Simulation summary

| Crystal | Space group | System | Functional | Result |
|---|---|---|---|---|
| CaAl₂ThO₆ | Pmc2₁, no. 26 | - | r2SCAN meta-GGA | energy relative to competing phases 34 meV per atom |
| aluminium thiophosphate (AlPS₄) | P222, no. 16 | - | HSE06+D3 | calculated smallest valence-to-conduction band separation at the same k-point 3.89 eV; density ρ 2.14 g cm⁻³; energy relative to competing phases 29 meV per atom |
| HfTi₂InB₂ | R3m, no. 160 | - | GGA-PBEsol | electrical resistivity due to phonon scattering at 300 K along the least resistive direction 32.19 uOhm cm; electrical resistivity anisotropy ratio (max/min) 7.13; phonon-limited electrical resistivity at 77 K from the Ziman formula 7.04 uOhm cm; temperature coefficient of the phonon-limited resistivity at 300 K 0.38 % per K; Drude transport lifetime τtr at T = 300 K 10.8 fs; PBEsol plasma energy 3.17 eV |
| CsRb₂BiO₄ | Pmn2₁, no. 31 | - | r2SCAN+rVV10 | calculated smallest valence-to-conduction band separation at the same k-point 2.30 eV |
| Hg₂₄Pb₁₇Se₁₁ | Cm, no. 8 | - | r2SCAN, from the Fermi surface | directionally averaged Drude plasma energy 3.25 eV |
| IrAsTe | P2₁3, no. 198 | - | r2SCAN+D4 | ΔHf -0.5 eV/atom |
| Cs₂SeI₄ | I4/mmm, no. 139 | wavelength: 633, thickness: 10 | r2SCAN meta-GGA | reflectance contrast between polarisations at 633 nm 31 points |
| RbTlI₂ | P4/mmm, no. 123 | - | r2SCAN+rVV10 | net spin moment 0.0 Bohr magnetons per atom |
| anti-Ruddlesden-Popper Ca₄Sb₂O | I4/mmm, no. 139 | - | r2SCAN+rVV10 | ΔHf -1.9 eV/atom |
| Ba₃Ti₂O₇ | Fmm2, no. 42 | - | r2SCAN meta-GGA | density ρ 5.95 g cm⁻³; energy relative to competing phases 5 meV per atom; cohesive energy (E_coh) 6.28 eV/atom |
| PbFeO₃ | I4mm, no. 107 | - | r2SCAN meta-GGA | average volume per atom 12 Å^3/atom |
| Ti₂WS₈ | Pm, no. 6 | - | rev-vdW-DF2 | net spin moment 0.0 Bohr magnetons per atom |
| tungsten tetrabromide oxide (WOBr₄) | I4, no. 79 | - | r2SCAN+rVV10 | conduction-band density of states effective mass 1.49 m_e; electron effective mass in the lightest direction 0.92 m_e; electron effective mass in the heaviest direction 5.74 m_e; CB to CB+1 separation ΔE at the CBM k-point 0.65 eV; hole DOS mass 7.71 m_e; hole effective mass in the lightest direction 2.18 m_e |
| gamma-nitrate of potash | - | - | DD-r2SCANH | calculated band gap 8.6 eV |
| La4OsBr4 | C2/c | temperature: 300 | Boltzmann equation in PET-MAD, on a structure that the potential relaxed and DFT didn't | proportion of lattice thermal conductivity due to interband phonon tunnelling at 300 K (Boltzmann transport, machine-learned interatomic potential) 25 %; 4ph share of the total scattering rate of heat-carrying phonons at 300 K (phonon BTE with an ML potential) 5 %; Λ at κ_cum/κL = 0.5 (MLP-based phonon BTE, 300 K) 12.4 nm |
| AgSnCl₃ | R3c, no. 161 | - | DD-r2SCANH with spin-orbit coupling | DD-r2SCANH minimum direct gap minus fundamental gap 0.15 eV |
| Lu₂Au | Pnma, no. 62 | - | r2SCAN meta-GGA | net spin moment 0.0 Bohr magnetons per atom |
| LiSbO3 | R3c | - | a calculation of effective masses (r2SCAN on HSE06's structure, without spin-orbit coupling) | avg. mh* 2.90 m_e; conduction-band density of states effective mass 0.48 m_e; electron effective mass in the lightest direction 0.39 m_e; electron effective mass in the heaviest direction 0.55 m_e; CB to CB+1 separation ΔE at the CBM k-point 4.93 eV; hole DOS mass 8.56 m_e |
| rubidium tetrachloroplatinate(II) (Rb₂PtCl₄) | P4/mmm, no. 123 | - | r2SCAN meta-GGA | ΔHf -1.6 eV/atom |
| CdGa6Al | Pm | - | r2SCAN+rVV10, from the Fermi surface | directionally averaged Drude plasma energy 4.59 eV |
| rubidium hexabromostannate(IV) (Rb₂SnBr₆) | P3̄m1, no. 164 | - | r2SCAN+rVV10 | density ρ 4.28 g cm⁻³; energy relative to competing phases 35 meV per atom; cohesive energy (E_coh) 2.92 eV/atom |
| CaIr₂Si₂ | I4/mmm, no. 139 | - | r2SCAN meta-GGA | r2SCAN electron-phonon resistivity at 300 K in the lowest-resistivity direction 8.82 uOhm cm; ratio of the largest to the smallest principal resistivity calculated with r2SCAN 1.5; phonon-limited resistivity at 77 K from the Ziman formula (r2SCAN) 1.38 uOhm cm; temperature coefficient of the phonon-limited resistivity at 300 K in r2SCAN 0.40 % per K; Drude relaxation time at 300 K (r2SCAN) 20.7 fs; Drude plasma frequency calculated with r2SCAN 4.56 eV |
| Y₃In₅ | Cmcm, no. 63 | - | r2SCAN meta-GGA | density ρ 6.77 g cm⁻³; energy relative to competing phases -28 meV per atom; cohesive energy (E_coh) 3.66 eV/atom; total density of states (TDOS) at EF 0.48 per eV per atom |
| KF7 | I-43m | - | HSE06 hybrid DFT | calculated smallest valence-to-conduction band separation at the same k-point 4.29 eV |
| RbGaAl₂Te₅ | Cm, no. 8 | - | HSE06 hybrid DFT | calculated smallest valence-to-conduction band separation at the same k-point 1.53 eV |
| BePdS₂ | P4₂/mmc, no. 131 | - | HSE06 hybrid DFT | ΔHf -0.9 eV/atom |
| NbVRe₂ | Fm3̄m, no. 225 | - | GGA-PBE | ΔHf -0.3 eV/atom |
| CaRuGe | P4/nmm, no. 129 | - | phonons alone in PBEsol, at 300 K | electronic mean free path ℓ at T = 300 K 6.9 nm |
| lithium barium orthophosphate (LiBaPO₄) | P31c, no. 159 | - | r2SCAN meta-GGA | average volume per atom 14 Å^3/atom |
| LiCu₂Be₃ | P6/mmm, no. 191 | - | GGA-PBE | density ρ 4.05 g cm⁻³; energy relative to competing phases 116 meV per atom; cohesive energy (E_coh) 3.31 eV/atom; total density of states (TDOS) at EF 0.38 per eV per atom |
| ScNi₃B₂ | Imma, no. 74 | - | r2SCAN meta-GGA | current spin polarization (I_maj − I_min)/(I_maj + I_min) 0.0 %; smallest principal plasma frequency 2.87 eV; plasma frequency maximized over polarization directions 4.22 eV; ρλ product 12.8 10⁻¹⁶ Ω m²; best-axis ρλ product 9.6 10⁻¹⁶ Ω m²; ρ0λ along the worst transport axis 19.0 10⁻¹⁶ Ω m² |
| ZrB₆ | Pm3̄m, no. 221 | - | r2SCAN meta-GGA | average volume per atom 10 Å^3/atom |